Zn4STe3 (Amm2), neutral Te interstitial, 32-atom cell, from the pure elements | MS1 (remark: doubtful: it includes the strain energy of another functional's geometry) | defect formation enthalpy ΔHf 1.66 eV
Be3ZnCd2Se3Te3 (P31m), (10-10) surface, 18.3 Å film | revTPSS | ionisation energy 5.38 eV
ScTaRuFe (F-43m, #216) | DFT (LDA) (remark: doubtful: it includes the strain energy of another functional's geometry) | ΔHf -0.43 eV per atom
Ti₄TaW₁₃ (P3m1, #156), two dopants in close proximity | DFT (PBEsol) (remark: doubtful: the reference from which the result counts may be unsound) | pair interaction energy (negative = attractive) 0.159 eV
CeRuSi3 (I4mm), (100) surface, 10.4 Å film | v2-sregTM | near-Fermi-level density of states (DOS, window half-width ≈ 0.2 eV) 1.095 states/eV per atom
ordered Hg₀.₂₅Zn₀.₇₅Se(11-20) surface (P3m1, #156), film 6.1 angstroms in thickness | r²SCAN+SOC (remark: doubtful: it includes the strain energy of another functional's geometry) | surface energy γ 0.30 J/m^2
Ti3MoCo2Ge3 (Amm2) | DFT (PBEsol) | near-Fermi-level density of states (DOS, window half-width ≈ 0.4 eV) 0.614 states/eV per atom
SiBiTe₃, Pb_{Bi} in a sheet, substitution level 1/6 | rMS-RPBEl (remark: doubtful: it includes the strain energy of another functional's geometry) | substitutional energy 0.30 eV
PdTe, film with its surfaces parallel to the (11-20) planes, ~10 Å thick, outermost Pd replaced by Fe | DFT (PBEsol) | avg. NN distance rNN 2.591 Å | thickness d from the bottommost to the topmost atom 8.264 Å | first-neighbor distance from a substitutional site to the film's host atoms 2.470 Å
Sc₂TiVO₆ (R3, #146), neutral Vac_{Sc} (site 2 of 2), 40-site supercell | mTASK (remark: not the ground state) | total magnetic moment per cell 9 μ_B | maximum local spin moment 2.187 μ_B
Pt2AgB (P21/m), Pb substituting for Ag, 1 in 8 | hybrid DFT (HSE06) | near-Fermi-level density of states (DOS, window half-width ≈ 0.4 eV) 0.218 states/eV per atom
ZnTe (F-43m, #216), Ir_{Zn}, substitution level 1/16 | DFT (r2SCAN) | total magnetic moment per cell 3 μ_B | maximum local spin moment 1.443 μ_B
Chevrel-phase LaMo₆Se₈, Br_{Se} (4-fold site), substitution level 1/16 | DFT (r2SCAN) | near-Fermi-level density of states (DOS, window half-width ≈ 0.4 eV) 0.298 states/eV per atom
Ba₂O(100) surface (P4/nmm, #129), film 7.6 angstroms in thickness | AM05 | near-Fermi-level density of states (DOS, window half-width ≈ 0.2 eV) 1.093 states/eV per atom
Ba₅Sn₂Bi (I4/mcm, #140), neutral V_{Bi}, supercell size: 32 atoms, reference: pure elements | DFT (LDA) (remark: doubtful: it includes the strain energy of another functional's geometry) | defect formation enthalpy ΔHf 4.15 eV
Cu2HfS2Se (P-1), As substituting for Se, 1 in 4 | DFT (PBEsol) | substitutional energy 1.11 eV
MgRuNiGa(110) surface (F-43m, #216), film 10.5 angstroms in thickness | optB86b-vdW (remark: doubtful: it includes the strain energy of another functional's geometry) | surface energy γ 1.83 J/m^2
B₅P₂AsBiSb (P1, #1) | DFT (PBEsol) | average electronic part of the relative permittivity 11.81 | mean long-wavelength refractive index 3.437
Co₃Ni (P6₃/mmc, #194), neutral V_{Co}, 24-atom cell, Co-rich growth conditions | DFT (PBEsol) | defect formation enthalpy ΔHf 2.15 eV
SrPdAgSi₂(100) surface (I-4m2, #119), film 4.3 angstroms in thickness | DFT (PBEsol) | surface energy γ 1.05 J/m^2
Y₅Ir₃ (Cc, #9), neutral V_{Ir} (10-fold site), 32-atom cell, Y-rich growth conditions | hybrid DFT (HSE06) (remark: doubtful: it includes the strain energy of another functional's geometry) | defect formation enthalpy ΔHf 0.55 eV
ZrP₂O₆F₂ (P-3m1, #164), 2D form, 1 layer thick | r²SCAN+D3(BJ) | ΔHf -2.98 eV per atom
BaCo₂P₂O₈ (R-3, #148), neutral V_{Co}, 52-site supercell | HSE12s | theoretical HOMO-LUMO gap 1.249 eV | total magnetic moment per cell 23 μ_B | maximum local spin moment 3.314 μ_B
Mg₂SiO₄ (P-3m1, #164), Pt_{Mg} (site 2 of 2), substitution level 1/12 | DFT (LDA) | total magnetic moment per cell 1.999 μ_B | maximum local spin moment 1.260 μ_B
ordered Ta₀.₅Nb₀.₅C (P-6m2, #187), Si_{C} (next to 3 Nb and 2 Ta), substitution level 1/16 | r²SCAN+SOC (remark: doubtful) | near-Fermi-level density of states (DOS, window half-width ≈ 0.4 eV) 0.362 states/eV per atom
GaAl₆PAs₆ (R3m, #160), neutral V_{As} (site 2 of 6), supercell size: 42 atoms, reference: pure elements | MACE-MPA-0 (machine-learned potential) | defect formation enthalpy ΔHf 3.38 eV
Ti₂NbSn (Fm-3m, #225), neutral V_{Ti}, 32-site supercell | DFT (PBEsol) | near-Fermi-level density of states (DOS, window half-width ≈ 0.4 eV) 0.839 states/eV per atom
As₂Se₃, 2D form | DFT (PBEsol) | theoretical max. energy gap near EF 0.685 eV | theoretical HOMO-LUMO gap 0.685 eV
Bi2AsSe (R-3m), neutral Bi vacancy, 28-atom cell | DFT (PBEsol) | near-Fermi-level density of states (DOS, window half-width ≈ 0.4 eV) 0.388 states/eV per atom
Hf₃Si(111) surface (Pm-3m, #221), film 12.2 angstroms in thickness | GAM | vacuum work function 3.95 eV
ZrPdAg (I4mm), (110) surface, 9.8 Å film | PET-OMAD-S (machine-learned potential) | surface energy γ 1.46 J/m^2
Hf₆NiSe₂ (P31m, #157), neutral Hᵢ, 27-site supercell | DFT (r2SCAN) | near-Fermi-level density of states (DOS, window half-width ≈ 0.4 eV) 0.538 states/eV per atom